When LiAlO2 [I41/amd] is calculated with PBEsol, the enthalpy of formation is -2.77 eV per atom. Measurements on LiAlO2 (γ, P41212) find a formation enthalpy of -1188.7 kJ/mol (298.15 K, solution calorimetry).
We ran PET-OMat-S (machine-learned potential) on Zn4Ca5Ge [P4/mmm] and found that its enthalpy of formation is -0.30 eV per atom.
We ran rev-vdW-DF2 on Zr2SSe3 [Pmn21] and found that its enthalpy of formation is -1.45 eV per atom.
We ran r²SCAN on NiCo3Ta4Ti8 [I4/mmm] and found that its enthalpy of formation is -0.15 eV per atom.
When NbPt3S8 [P-3m1] is calculated with rVV10, the enthalpy of formation is -0.54 eV per atom.
When a two-dimensional (2D) nanosheet of Sb2OSSe [C2/m] (1 layer) is calculated with r²SCAN+D3(BJ)-ATM, the enthalpy of formation is -0.60 eV per atom.
We ran PBEsol on Ti3Hf4C2N5 [R3m] and found that its enthalpy of formation is -1.63 eV per atom.
We ran HSE06 on BiHg4S2Cl5 [P21] (remark: doubtful: it includes the strain energy of another functional's geometry) and found that its enthalpy of formation is -0.65 eV per atom.
We ran HSE06 on Ga7Ni5Sc [Imm2] (remark: doubtful: it includes the strain energy of another functional's geometry) and found that its enthalpy of formation is -0.49 eV per atom.
We ran r²SCAN on InPt2Pd6 [Immm] and found that its enthalpy of formation is -0.25 eV per atom.
We ran LAK on InScYN3 [Pmmn] (remark: doubtful: it includes the strain energy of another functional's geometry) and found that its enthalpy of formation is -1.27 eV per atom.
When Mo3Nb2Ta [Cmmm] is calculated with PBEsol, the enthalpy of formation is -0.09 eV per atom.
We ran HSE06 on a sheet of PtVMoSe6 [Cm] (1 layer) (remark: doubtful: it includes the strain energy of another functional's geometry) and found that its enthalpy of formation is -0.57 eV per atom.
We ran HSE06 on Pt4RhPdTa6 [I4/mmm] and found that its enthalpy of formation is -0.68 eV per atom.
We ran r²SCAN on Hg2MgS3 [Cmc21] and found that its enthalpy of formation is -0.70 eV per atom.
When PdNi3Ge4 [Cc] is calculated with r²SCAN+rVV10 (remark: doubtful: it includes the strain energy of another functional's geometry), the enthalpy of formation is -0.30 eV per atom.
When YAu3 [Pmmn] is calculated with AM05 (remark: doubtful: it includes the strain energy of another functional's geometry), the enthalpy of formation is -0.70 eV per atom.
When SnMgP [P4/nmm] is calculated with r²SCAN, the enthalpy of formation is -0.38 eV per atom.
When Cu8Fe [I4/mmm] is calculated with r²SCAN+rVV10 (remark: not the ground state; doubtful: it includes the strain energy of another functional's geometry), the enthalpy of formation is 0.09 eV per atom.
When MgKSbBr5Cl [P1] is calculated with OFR2, the enthalpy of formation is -1.41 eV per atom.
We ran PBEsol on KMnF3 [I4/mcm] (remark: not the ground state) and found that its enthalpy of formation is -2.53 eV per atom.
When CuRh3 [P-6m2] is calculated with LDA (remark: doubtful: it includes the strain energy of another functional's geometry), the enthalpy of formation is 0.09 eV per atom.
We ran PET-OMat-S (machine-learned potential) on TaWNb2Co6Al6 [I4mm] and found that its enthalpy of formation is -0.20 eV per atom.
When Ni3GaTe2 [P63/mmc] is calculated with LDA (remark: doubtful: it includes the strain energy of another functional's geometry), the enthalpy of formation is -0.27 eV per atom.
When Sr3BaSe3Te [Immm] is calculated with PET-OMAD-S (machine-learned potential), the enthalpy of formation is -1.94 eV per atom.
When W2NbTa [F-43m] is calculated with r²SCAN-L, the enthalpy of formation is -0.06 eV per atom.
We ran HSE06 on Hg3STe2 [Cmc21] (remark: doubtful: it includes the strain energy of another functional's geometry) and found that its enthalpy of formation is -0.25 eV per atom.
When Zr3N2 [R-3c] is calculated with HSE06 (remark: doubtful: it includes the strain energy of another functional's geometry), the enthalpy of formation is -1.56 eV per atom.
When Ni2PtCoFe2 [P4mm] is calculated with r²SCAN (remark: doubtful: it includes the strain energy of another functional's geometry), the enthalpy of formation is -0.06 eV per atom.
We ran PBEsol on MgCa3B16 [Pm] and found that its enthalpy of formation is -0.29 eV per atom.
We ran r²SCAN on Ga2Cd4AgCuSe8 [Pm] and found that its enthalpy of formation is -0.64 eV per atom.
When WTa2 [P-3m1] is calculated with PET-OMat-S (machine-learned potential), the enthalpy of formation is -0.06 eV per atom.